Compound	Symmetry	System	Method	Remark	Result
Ti2HfS4Se2	Cm	at 2 GPa	HSE06+D3(BJ)	-	theoretical direct gap E_g,dir 0.837 eV
CaLu2O4	Fd-3m	-	r²SCAN	-	ΔE_f -3.65 eV per atom
SnMoTe4	-	two-dimensional crystal	optB86b-vdW	-	average DOS within approximately ±0.2 eV of the Fermi level 0.697 states/eV per atom
HfPd8	I4/mmm	-	r²SCAN	-	average DOS within approximately ±0.2 eV of the Fermi level 0.866 states/eV per atom
Sc3HfAg4	I4/mmm	I4/mmm configuration, 42% heteroatomic pairs	TM	-	average DOS within approximately ±0.4 eV of the Fermi level 1.072 states/eV per atom
Sr2AlNbO6	Fm-3m	+2.25% biaxial strain in the (111) plane	r²SCAN+rVV10	doubtful: the result may have an error that comes from the set-up or the analysis	electron effective mass 0.96 m_0
C12H8AuN5O3	C2	+1.5% (001) biaxial strain, out-of-plane dimension fixed	HSE06+D3(BJ)	-	theoretical direct gap E_g,dir 2.425 eV; directional harmonic mean hole mass ⟨1/m_h*⟩⁻¹ 1.561 m_0
RuPtP	F-43m	ε_biax = -0.5% in the (110) plane	PET-OMAD-S (machine-learned potential)	-	volume per atom 14.2 A^3/atom
Hf2ReS3Se3	Cm	-	r²SCAN+D3(BJ)	-	volumetric mass density 7.435 g/cm3; mean nearest-neighbour distance 2.514 angstrom; cell length a 12.87 angstrom; b-axis lattice constant 3.423 angstrom; c 10.22 angstrom; conventional unit cell angle β 119.7 °
Ti8NiHg3	P4/mmm	cell parameters taken from Ti8NiZn3	HSE	-	theoretical E_g 0.00 eV
RbVS2O8	C2/m	-	GGA-PBEsol	-	ΔE_f -1.83 eV per atom
Ba2HfO4	I4/mmm	ε_biax = +0.5% in the (110) plane	WC	-	theoretical direct gap E_g,dir 3.533 eV
Hf2PtSe3Te3	Cm	-	HSE06+D3	-	theoretical E_g 0.73 eV
Cd2HgS2Te	Cm	3 GPa	LDA	-	volume per atom 25.4 A^3/atom
C4H9NS3	P212121	-	HSE06+D3	-	theoretical E_g 2.64 eV
Zr2Si	I4/mcm	-2.4% strain applied along the [110] axis	GGA-PBEsol	-	average DOS within approximately ±0.2 eV of the Fermi level 0.576 states/eV per atom; energy relative to the unstrained structure 7.470 meV atom⁻¹; axial stress under uniaxial loading (tensile positive) -4.910 GPa
Ir8Te5S7	P1	+1.2% biaxial strain in the (001) plane	HSE	-	theoretical E_g 0.55 eV
HfTiP	P-62m	-1% strain applied along the [11-20] axis	r²SCAN	-	cell length a 6.765 angstrom; c 3.629 angstrom; volumetric mass density 8.967 g/cm3; mean nearest-neighbour distance 2.577 angstrom; shortest Hf–neighbor distance in the first coordination shell 2.724 angstrom; maximum first-shell bond length around hafnium 3.029 angstrom
Ba3SnHf2O9	P4/mmm	1.5 GPa	HSE06@PBE	-	theoretical direct gap E_g,dir 4.642 eV
CdPb3Se2Te2	R3m	on the lattice of MgPb3Se2Te2	HSE	-	theoretical E_g 0.88 eV
InB3AsSb3	Amm2	-	MACE-MPA-0 (machine-learned potential)	without LO-TO splitting	highest Γ-point phonon frequency 422 cm-1
CdZn3O4	R-3m	-	r²SCAN	-	lowest photon energy hν with α ≥ 10 μm⁻¹ 2.911 eV; reflectivity at 589 nm 17.76 %; refractive index at 589 nm 2.455; Im(ñ) at 589 nm 0.062; refractive index at 193 nm 2.065; Im(ñ) at 193 nm 0.834
V2GaB	P63/mmc	cell parameters taken from V2GaC	r²SCAN	-	mean nearest-neighbour distance 2.195 angstrom; ⟨d⟩ from the B site to its 6 NNs 2.045 angstrom
C4H12Br4FeAs	F-43m	-	rVV10	-	lowest optical phonon frequency at Γ (imaginary shown as negative) 15.03 cm-1